DFT results

[r2SCAN+rVV10] a-SiO2 surface, OH coverage 4.1 nm⁻², etch step (*O)SiF3 + HF(g) + NH3(g) → *OH + NH3(g) + SiF4(g) (HF breaking the last Si-O back bond, with NH3 as the proton's relay; once the site has reacted with 2 HF), bonded neighbors of one Si in the initial state: F (1.56 Å), F (1.57 Å), F (1.57 Å), O (1.60 Å), lateral cell area 1.45 nm² (remark: one patch of a glass that a learned potential made; one site of one small amorphous model; the surface is metastable, as it has a lower form): length of the newly formed O-H bond in the product = 0.97 Å